DFT results

Within DFT-r2SCAN, ordered Cd₀.₂₅Zn₀.₇₅S (Pmn2₁) is found to have a formation energy of -0.93 eV per atom.